Calculated properties

Compound	Symmetry	System	Functional	Remark	Result
initially bare Pd(111), after adsorbing 15.3 Cl per nm²	-	0.79 nm² cell	rev-vdW-DF2//r²SCAN+rVV10	a rebuilt layer, which a real surface needn't reach; its electronic state is in doubt; r2SCAN+rVV10 missed its lab check on level shifts; r2SCAN+rVV10's magnetism here may be an artefact	electron work function 6.07 eV; work function change relative to the unmodified surface 0.57 eV
F/W(100) with 10.0 F atoms nm⁻² adsorbed on the originally clean surface	-	0.80 nm² supercell	r²SCAN+rVV10	r2SCAN+rVV10's magnetism here may be an artefact; this method missed its lab check on level shifts	electron work function 7.00 eV; work function change relative to the unmodified surface 2.57 eV
tetragonal niobium monophosphide	I4₁md	freestanding 1.75 nm thick membrane with (112) surface orientation, made, Nb-terminated upper face, dissimilar lower face, 16 atomic layers	PBEsol on rescaled r²SCAN geometries	this method missed its lab check on elements' work functions	WF (avg. of top and bottom faces) 4.14 eV
Br/Ru(101̄0) with 13.1 Br atoms nm⁻² adsorbed on the originally clean surface	-	0.92 nm² supercell	rev-vdW-DF2//r²SCAN+rVV10	a rebuilt layer, which a real surface needn't reach; its electronic state is in doubt; r2SCAN+rVV10 missed its lab check on level shifts; r2SCAN+rVV10's magnetism here may be an artefact	electron work function 6.15 eV; work function change relative to the unmodified surface 1.14 eV
N/Ir(100) with 13.6 N atoms nm⁻² adsorbed on the originally clean surface	-	1.18 nm² supercell	rev-vdW-DF2//r²SCAN+rVV10	a rebuilt layer, which a real surface needn't reach; r2SCAN+rVV10 missed its lab check on level shifts	electron work function 5.71 eV; work function change relative to the unmodified surface -0.10 eV
trigonal Pt₂Al₃	P3̄m1	freestanding 1.17 nm thick membrane with (101̄0) surface orientation, made, 10 atomic planes, top and bottom surfaces terminated by aluminum	PBEsol on rescaled r²SCAN geometries	this method missed its lab check on elements' work functions	Φ 3.85 eV
Rh(100) bearing an acac adlayer	-	1.16 nm² cell, acac: acetylacetonate	rev-vdW-DF2	-	WF at 0.9 per nm² 4.83 eV; q_Bader per adsorbate (average, 0.9 nm⁻²) -0.68 e; WF at 1.7 per nm² 4.52 eV; q_Bader per adsorbate (average, 1.7 nm⁻²) -0.71 e; WF at 2.6 per nm² 3.95 eV; q_Bader per adsorbate (average, 2.6 nm⁻²) -0.75 e
OsAl	Pm-3m	free-standing 0.96 nm diameter [111] nanowire, 28 atoms per repeat, as Al14Os14	PBEsol on rescaled r²SCAN geometries	this method missed its lab check on elements' work functions	Φ 4.93 eV
restructured form of adsorbate-free C54-TiSi₂(001) after adsorbing 0.6 N per nm²	-	1.57 nm² supercell	rev-vdW-DF2//r²SCAN+rVV10	a rebuilt layer, which a real surface needn't reach	electron work function 4.62 eV; work function change relative to the unmodified surface 0.03 eV
cubic osmium monosilicide	Pm3̄m	freestanding 2.29 nm thick membrane with (110) surface orientation, made, number of atomic layers N = 11	RPBE on rescaled r²SCAN geometries	this method missed its lab check on elements' work functions	Φ 4.92 eV
adlayer of Me-amd on Al/Cu-terminated η2-CuAl(001) (axes b < c < a)	-	1.23 nm² cell, Me-amd: N,N'-dimethylacetamidinate	rev-vdW-DF2	the surface itself rearranges; at best metastable in rev-vdW-DF2; may be far too high, as forms that rebuild the surface were set aside	WF at 4.9 per nm² 2.57 eV; q_Bader per adsorbate (average, 4.9 nm⁻²) -0.88 e
Cu3Al	Pmmn	free-standing 0.45 nm thick (001) film, with the a axis shorter than b, 4 atomic layers, both faces Al/Cu-terminated and cut 0.77 Å above the next Cu layer	RPBE on rescaled r²SCAN geometries	this method missed its lab check on elements' work functions	Φ 4.45 eV